Formula & Case & Method & Remark & Result \\
\hline
amorphous Si3N4 substrate covered with NH2 at 4.3 per nm² and NH at 4.3 per nm² & etch step (*N)3SiF + HCl(g) → (*N)2SiClF + *NH (HCl breaking the Si-N back bond), at the Si atom initially bonded to one F (1.61 Å) and three N (1.74, 1.74, 1.75 Å), 1.74 Å bond cleaved, 1.16 nm² surface cell & r2SCAN+rVV10 & a proton is already shared or passed in the adsorbed state; one patch of a glass that a learned potential made; one site of one small amorphous model; the surface is metastable, as it has a lower form & ZPE correction to the reactant adsorption energy 0.15 eV \\
bare TiN(111) with Ti as the outermost layer & etch step CH3Cl(g) → CH3 (on 3 Ti) + Cl (on 3 Ti) (CH3Cl breaking its C-Cl bond), 0.93 nm² supercell & r2SCAN+rVV10 & its electronic state is in doubt; r2SCAN+rVV10's magnetism here may be an artefact & zero-point correction to the adsorption energy before reaction 0.02 eV; zero-point vibrational energy correction to the reaction energy, separated reactants to product -0.06 eV \\
H-terminated Si(001)-(2×1) & reaction Si(SiH3)4(g) + H* → Si(SiH3)3* + SiH4(g) (exchange with a surface group; the two bonds swap partners) at a surface Ge atom next to Si, 2.36 nm² supercell & r2SCAN+rVV10 & - & zero-point energy correction to the adsorption energy before reaction 0.01 eV; zero-point energy correction to the reaction energy from the separated reactants to the separated products -0.03 eV \\
ZrF4 (amorphous) & ligand transfer F* + Hhfac → hfac* + HF, which hands hfac to a top Zr atom (originally bonded to 6 F), 1.39 nm² supercell & r2SCAN+rVV10 & one site of one small amorphous model & zero-point correction to the adsorption energy before reaction 0.02 eV \\